Within DFT-PBEsol, the (0001) surface plane of PuCl3 [#176] (10.4 Å film) (remark: doubtful) is found to have a work function of 5.2 eV.